DFT results

[ωB97X-D3(BJ)] gaseous furan⁺, doublet, cation of: furan: zero-point energy = 1.899 eV
[a mean-field microkinetic model on rev-vdW-DF2 (worse than guessing on published processes)] thermal ALD of RhSi on Si-terminated MnP-type RhSi(011) (axes b < a < c) from Rh(acac)(CO)2, then Si3H8, doses: 10 Pa for 2 s then 100 Pa for 10 s, with 5 s purges, acac: acetylacetonate (remark: this model missed its lab check; growth from the precursor alone may be false; the precursor already loosens a ligand as it lands; the model has no sink for the precursor's carbon, so any that stays limits growth; saturation is unsure, as dense layers rebuild the surface; no growth of RhSi, with solid C favoured; that may be false, as this functional puts deposition too far uphill): net Rh growth per cycle (100 °C) = 0.00 atoms/nm², net Si growth per cycle (100 °C) = 0.00 atoms/nm²
[r2SCAN on HSE06 geometries] monoclinic hafnium oxide in #14, Ti_Hf–V_O, charge 0, spin 1, on the O site with 3 Hf at a mean 2.08 Å, about C1 symmetry, nucleus: Ti with 6 O at 2.04 to 2.26 Å, part of the defect and with the most spin (remark: not checked against measurements; the sign means little, as η is near 1): quadrupole coupling eQVzz/h of ⁴⁷Ti = -36.3 MHz
[r2SCAN+rVV10] Pt_2 cluster on the clean TaC(100) surface, best structure from the search, no reaction with the substrate (remark: this method missed its lab check): binding energy per atom against isolated adatoms (positive if bound) = 0.35 eV, energy to detach one atom as an isolated adatom = 0.70 eV, energy per atom relative to the bulk metal = 0.69 eV, binding energy per atom against free atoms (positive if bound) = 5.42 eV
[harmonic transition-state theory on optB88-vdW//rev-vdW-DF2] bond scission of adsorbed CH3N(CH)CH3 that gives CH3N(CH)CH2* and H* on copper (111) (remark: the same calculation in rev-vdW-DF2 missed its lab check on barriers): log10 of the forward rate constant in s⁻¹ (200 °C) = 2.1, log10 of the forward rate constant in s⁻¹ (300 °C) = 3.8, log10 of the forward rate constant in s⁻¹ (400 °C) = 5.0, log10 of the backward rate constant in s⁻¹ (300 °C, per site at unit coverages) = 8.3
[harmonic transition-state theory on rev-vdW-DF2] the reaction cyclo[C(C(CH2)(CH3))CHCHC(CH3)CHCH]* + O* → cyclo[C(C(CH)(CH3))CHCHC(CH3)CHCH]* + OH* on Ru(10-11) (remark: this method missed its lab check on barriers): log10 of the forward rate constant in s⁻¹ (200 °C, per site at unit coverages) = 0.0, log10 of the forward rate constant in s⁻¹ (300 °C, per site at unit coverages) = 2.4, log10 of the forward rate constant in s⁻¹ (400 °C, per site at unit coverages) = 4.0, log10 of the backward rate constant in s⁻¹ (300 °C, per site at unit coverages) = 5.0
[r2SCAN+rVV10] amorphous Si3N4 film surface with NH2 and NH site densities of 4.3 and 4.3 nm⁻², respectively, reaction [CHO2]* + Mo(CO)6 → [CHO2]Mo(CO)5* + CO at a full inhibitor layer of HCOOH (bound by HCOOH + NH2* → CHO2* + NH3; 4.3 per nm²), less one molecule per cell,, supercell area of 1.16 nm² (remark: one patch of a glass that a learned potential made; the slab has a lower form): Bader charge of the reacting O atom at the transition state = -1.22 e, Bader charge of the reacting Mo atom at the transition state = 1.47 e, Bader charge of the reacting C atom at the transition state = 1.17 e
[r2SCAN-D4//ωB97X-D3(BJ)] gas-phase dissociative electron attachment e⁻ + GaMe2(iPr) → GaMe(iPr) + CH3⁻ (remark: not checked against measurements): thermochemical threshold energy at 0 K = 3.07 eV
[PBEsol on r2SCAN+rVV10 geometries] TiO2 in the rutile structure with Ti partially replaced by Al and Ta (1 and 1, respectively, in 8 formula units), lowest-energy arrangement considered, (101) film with in-plane lattice parameters fixed to those of MoO2, SG P1, axes as in ideal rutile (remark: not checked against measurements; for one orientation of the dopants): mean Born effective charge of Ta along a = 6.43 e, mean Born effective charge of Ta along b = 6.54 e, mean Born effective charge of Ta along c = 8.49 e, mean Born effective charge of O along a = -2.52 e, mean Born effective charge of O along b = -2.65 e, mean Born effective charge of O along c = -3.35 e
[ωB97M-V//r2SCAN+rVV10] ZnF2(110), reaction Zn* + 2 F* + 2 SiI4(g) → Zn vacancy + ZnI2(g) + 2 SiFI3(g) at a top Zn atom (originally bonded to 5 F), 1.65 nm² cell (remark: r2SCAN+rVV10 missed its lab check on which materials etch): overall reaction energy per atom removed = 0.82 eV
[PBEsol] Nb in Im-3m, Cu on Nb's site (remark: this method missed its lab check): isotropic principal value of the elastic dipole (positive if it expands the crystal) = -6.4 eV
[ωB97M-V/SMD//B3LYP-D4] third transition state in the aqueous cleavage of the Ge-Ge bond of GeH2(GeH3)-GeH3 (a cluster model of germanium) by NH3, 3 further explicit waters, etchant at 1 mol/L, direct path with no adduct; at this point: H transfer: intrinsic atomic orbital charge on the central Ge = 0.61 e, intrinsic atomic orbital charge on the leaving Ge = -0.10 e
[r2SCAN-D4//ωB97X-D3(BJ)] gaseous MeCH=NH, name: ethanimine (remark: this method's mean absolute error is over its lab check's limit): vertical ionization energy = 9.96 eV
[B2GP-PLYP-D3(BJ)//ωB97X-D3(BJ)] dissociative electron capture by gaseous CH2I2 to give CHI2 + H⁻ (remark: not checked against measurements): thermochemical threshold energy at 0 K = 3.51 eV
[HISS] missing O atom with H added, near the boundary of amorphous Al2O3 on amorphous InGaZnO4, 5.1 Å from interface 2 on the amorphous Al2O3 side (remark: one site in one model; includes a wider rearrangement of the stack; a lower structure may be missing; the passivant doesn't stay bonded at the defect; its depth differs with its charge; not checked against measurements): passivation reaction energy (negative if exothermic) exchanging atoms with H2 molecules (Fermi level at mid-gap of amorphous InGaZnO4) = -1.78 eV
[r2SCAN+rVV10] amorphous MoO3 with 4.1 OH per nm² (a model of molybdenum's native oxide), reaction O-H* + Ru(tmm)(CO)3 → O-Ru(CO)3(tmm·H)* (Ru(tmm)(CO)3 = tricarbonyl(trimethylenemethane)ruthenium) at a full inhibitor layer of 3-hexyne (bound by hexyne + H* → C6H11*; 2.7 per nm²), less one molecule per cell,, 1.46 nm² cell (remark: a surface atom is drawn up, over an unknown barrier; an unconfirmed saddle; one patch of a glass that a learned potential made): reacting H-C distance at the transition state = 1.29 Å, reacting Ru-O distance at the transition state = 3.18 Å, reacting O-H distance at the transition state = 1.46 Å, reacting Ru-C distance at the transition state = 2.36 Å
[HSE06] Si dangling bond (backed by two O and one Si) with added OH near the interface of SiO2 on Si0.75Ge0.25(110) strained to Si, 1.4 Å from interface 1 on the amorphous SiO2 side (remark: one site in one model): net spin moment (charge state 0) = 0.00 μB
[r2SCAN + a wind-force scattering model] silver in #225, hop of a single Pt impurity into an adjacent Ag vacancy, d = 2.9 Å, Δ(x, y, z) = (0, 0.5, 0.5) in fractional coordinates (remark: this method missed its lab check): electron-wind coefficient K, the wind's effective charge times the resistivity (negative if pushed along the electron flow) (current along the jump) = -230 μΩ cm
[r2SCAN+rVV10] proton bound to O at the 180° domain wall on (100) in tetragonal PbTiO3, epitaxially strained to SrTiO3 (a and b fixed), charge state q = +1, defect at fractional coordinates (0.5, 0.5, 0) of the non-polar parent cell, one defect per 65 Å² of wall, planar wall motion (remark: not checked against measurements; the path didn't fully converge; the true top may be higher; uncorrected for its images' field, which can attract the wall): barrier for the wall to step through the defect (easier direction) = 0.162 eV, barrier for the wall to step through the defect (harder direction) = 0.162 eV, highest overall climb for the wall to pass the defect (easier direction) = 0.487 eV, highest overall climb for the wall to pass the defect (harder direction) = 0.488 eV
[r2SCAN-D4//ωB97X-D3(BJ)] gas-phase ion-pair formation e⁻ + WO2Et2 → W(O)Et2⁺ (rearranged) + O⁻ + e⁻ (remark: not checked against measurements): thermochemical threshold energy at 0 K = 12.67 eV
[r2SCAN] dimolybdenum nitride in #141, Ru_N defect: Bader charge of Ru = -0.62 e, magnetic moment of Ru = 0.0 μB, relaxation volume = 16.0 Å³, shortest Ru-N distance = 2.15 Å, shortest Ru-Mo distance = 2.25 Å
[r2SCAN] amorphous 1:4:1 indium-gallium-zinc oxide, Ga atom (bonded to 5 O; 3.90 Å from the defect) at an O vacancy (charge 0; the missing O was bonded to 1 In and 2 Ga; nearest metals Ga at 1.3 Å, Ga at 1.7 Å, In at 2.5 Å, Ga at 3.1 Å and Ga at 3.4 Å) (remark: not checked against measurements; a learned potential made the glass; with the core hole its sign may differ): initial-state Ga 1s binding-energy shift (relative to its element's mean in the defect-free film) = -0.02 eV, initial-state Ga 1s binding-energy shift (relative to the same atom without the defect) = 0.13 eV
[non-spin-polarized r2SCAN+rVV10//rev-vdW-DF2 in VASP] AlH(CH3)F dissociation into Al(CH3)F and H on Al3Ti(110) (remark: the same calculation in rev-vdW-DF2 missed its lab check; these minima needn't be the lowest): forward barrier from the local minimum just before the transition state = 0.390 eV, reverse barrier from the local minimum just after the transition state = 0.122 eV
[r2SCAN] nickel disilicide in #225, freestanding nanowire (growth direction [110], diameter 1.34 nm), 41 atoms per unit cell, composition Ni14Si27, T = 300 K, transport along the wire axis, projected onto atomic spheres: share of the ballistic conductance (on the undercoordinated atoms) = 77.0 %
[ωB97X-D3(BJ)] gaseous AuMe(N2), name: (dinitrogen)(methyl)gold: Au-C distance = 2.023 Å, Au-N distance (center to ligand) = 2.093 Å, C-Au-N angle = 180 degrees
[r2SCAN] amorphous In-Ga oxide (In:Ga = 1:1), O atom (bonded to 3 In and 1 Ga; 2.71 Å from the defect) at an O vacancy holding one H (charge -1; as H on metal; the missing O was bonded to 3 In; nearest metals In at 1.7 Å, In at 1.9 Å, In at 2.4 Å, Ga at 3.4 Å and In at 3.4 Å) (remark: not checked against measurements; a learned potential made the glass; metals trap two of the electrons, and in HSE06 such forms are almost never as stable as charge +1; without the cell's charged background, about 0.2 eV higher per unit of positive charge; with the core hole its sign may differ): initial-state O 1s binding-energy shift (relative to its element's mean in the defect-free film) = -0.07 eV, initial-state O 1s binding-energy shift (relative to the same atom without the defect) = -0.01 eV
[transition-state theory on HSE06-D3(BJ)//r2SCAN+rVV10 with a CCSD(T) cluster correction] Si(110), with one H on each top Si atom, etch step (*Si)(*SiH)SiF2 + H2O(g) → (*SiH)SiF2(OH) + *SiH (H2O breaking the Si-Si back bond; once the site has reacted with 1 HF), 1.25 nm² cell (remark: r2SCAN+rVV10 missed its lab check on barriers; a higher saddle may lie on the way): log10 of the rate of crossing the barrier in s⁻¹ (from the gas at 1 Torr, per free site, 25 °C) = -12.5, log10 of the rate of crossing the barrier in s⁻¹ (from the gas at 1 Torr, per free site, 250 °C) = -6.3, log10 of the rate of crossing the barrier in s⁻¹ (from the gas at 1 Torr, per free site, 600 °C) = -2.9, log10 of the rate constant of crossing the barrier in s⁻¹ (from the adsorbed state, 25 °C) = -6.0, log10 of the rate constant of crossing the barrier in s⁻¹ (from the adsorbed state, 250 °C) = 1.1
[LC-ωPBE-D3(BJ)/SMD//B3LYP-D4] aqueous-phase HOCl oxidation of the Ge-H bond in the GeH(GeH3)2-H cluster model of Ge, 3 additional explicit water molecules, 1 M etchant, single-step oxidation (remark: this method missed its lab check; B3LYP-D4 and ωB97M-V disagree, so the saddle may be misplaced; ωB97M-V's barriers for Ge and SiGe are far above those from measured etch rates): Gibbs energy barrier at 25 °C (largest rise from the reactants or any minimum reached first) = 146.9 kJ/mol, log10 of the Eyring rate per bond in s⁻¹ (25 °C, 1 mol/L of etchant) = -12.9
[r2SCAN+rVV10] bare (110)-oriented molybdenum surface, C atom (bonded to H and 2 C) of intact adsorbed HfCp2Me2, adsorbed at an areal density of 0.89/nm² (remark: partly dissociated, with a bond stretched by over 18%; at best metastable, as a reacted form is lower): bond length C-H = 1.08 Å, shortest bond length C-C = 1.39 Å, longest bond length C-C = 1.42 Å, height above the adsorbate-free surface's top heavy atom = 3.4 Å
[r2SCAN+rVV10] ZrO2:Y (Pca2₁, Y on 6.25% of cation sites, 1.56% of O sites vacant for charge balance), dopants filling adjacent (010) cation planes in turn, Zr30Y2O63 periodic cell, no epitaxial constraint, relaxed lattice: volume per cation site = 34.25 Å³, mean polar displacement of the anions from their fluorite sites = 0.270 Å
[r2SCAN] amorphous In-Zn oxide (In:Zn = 1:5), Zn atom (bonded to 5 O; 2.34 Å from the defect) at interstitial H (charge -1; as a hydroxyl; nearest metals Zn at 2.3 Å, Zn at 2.3 Å, In at 2.5 Å, Zn at 2.6 Å and Zn at 2.6 Å) (remark: such values missed their lab check; a learned potential made the glass; it may ionize in a larger cell; metals trap two of the electrons, and in HSE06 such forms are almost never as stable as charge +1; includes a lasting rearrangement of the glass): quadrupole coupling C_Q of ⁶⁷Zn = 15.5 MHz, field-gradient asymmetry η = 0.82
[PBEsol on HSE06 geometries] wurtzite gallium nitride in #186, F_N–V_Ga, charge 0, spin 1/2, about C1 symmetry, nucleus: Ga with 4 N at 1.92 to 1.96 Å, 1.92 Å from the atom with the most spin (remark: the isotropic part lacks core polarization): isotropic ⁶⁹Ga hyperfine coupling a = -75.3 MHz, axial ⁶⁹Ga hyperfine coupling b (A∥ = a + 2b) = 1.35 MHz